DFT results

We ran DFT-r2SCAN on Y4NiSe3 (Cmmm) and found that its mean Y Bader volume is 16.2 Å3, its mean Ni Bader volume is 29.9 Å3 and its mean Se Bader volume is 31.9 Å3. When 3R-zirconium dichloride is calculated with r2SCAN+rVV10, the per-atom electron population of the occupied Zr(4d) states is 2.8, the occupied Zr 4d band center relative to the valence band maximum is -2.76 eV, the per-atom electron population of the occupied Cl(3p) states is 5.3 and the occupied Cl 3p band center relative to the valence band maximum is -5.83 eV. When InAu2Ba (P6_3/mmc) is calculated with DFT-r2SCAN, the magnitude of CQ(In) is 235 MHz and the highest nuclear quadrupole resonance frequency of indium is 39.1 MHz. When HfLi2Cs2Te4 (C222) is calculated with r2SCAN+rVV10 shifted to the HSE06 gap, the calculated E_onset − Eg is 0.59 eV, the direct-transition absorption onset at α = 10 × 10⁴ cm⁻¹ is 3.25 eV, the coefficient of direct absorption for 589 nm light is 0.00 per μm and the maximum theoretical PV efficiency for a 0.5-micrometer-thick absorber (direct absorption only) is 4.5 %. We ran DFT-r2SCAN on Ru4Ir5 (I4/mmm) and found that its ⟨q_Bader⟩(Ru) is 0.24 e and its ⟨q_Bader⟩(Ir) is -0.19 e. We ran DFT-r2SCAN on Ni3CuS8 (R-3) and found that its net magnetic moment μ is 0.1 μ_B/atom. We ran DFT-r2SCAN on Ga4PtPd3 (R3) and found that its elastic stiffness C11 is 235 GPa, its elastic stiffness C12 is 116 GPa, its elastic stiffness C13 is 118 GPa, its elastic stiffness C33 is 244 GPa, its elastic stiffness C44 is 61.2 GPa and its elastic stiffness C14 is 2.0 GPa. When Fe2Cr (I4/mmm) is calculated with DFT-r2SCAN, the average volume per atom is 12 Å3/atom. When MnLi4Si2O7 (Cc) is calculated with r2SCAN+U, the ⟨q_Bader⟩(Li) is 0.90 e, the ⟨q_Bader⟩(Mn) is 1.48 e, the ⟨q_Bader⟩(Si) is 3.30 e and the ⟨q_Bader⟩(O) is -1.67 e. We ran DFT-r2SCAN on IrYbF6 (Fm-3m) and found that its calculated bandgap energy is 0.1 eV. We ran DFT-r2SCAN on Al4Ag4Ba3 (I-43m) and found that its CIELAB lightness is 78, its a* is -2, its b* is 4 and its CIELAB chroma C* is 4. When KHoP4O12 (C2/c) is calculated with DFT-HSE06 (remark: 4f levels left out), the calculated Eg^dir is 7.47 eV. We ran DFT-r2SCAN on Au3CuY2Si4 (P-4m2) and found that its Y 4d projected DOS at the Fermi level (states/eV per Y atom) is 0.35, its Cu 3d projected DOS at the Fermi level (states/eV per Cu atom) is 0.096, its Au 5d projected DOS at the Fermi level (states/eV per Au atom) is 0.092 and its Si 3p projected DOS at the Fermi level (states/eV per Si atom) is 0.24. We ran r2SCAN+rVV10 on In3CdNa3Cl8 (R-3m) and found that its me* in the ab plane is 0.57 m_0 and its electron effective mass along c is 0.74 m_0. When YMnO3 (P21/c) is calculated with r2SCAN+U shifted to the HSE06 gap, the refractive index along the b axis at 589 nm is 2.03, the refractive index at 589 nm in a direction 7° from the a axis is 2.09 and the index of refraction at 589 nm almost perpendicular to the ab-plane is 2.27. Experimentally, YMnO3 (hexagonal, P63cm) has a refractive index of 4 (far infrared, 15 to 50 cm-1, far-infrared transmission). When PaBeKS4 (P2_1/m) is calculated with DFT-r2SCAN, the dNN(Be–S) is 2.08 angstrom, the dNN(Pa–S) is 2.60 angstrom and the dNN(K–S) is 3.13 angstrom.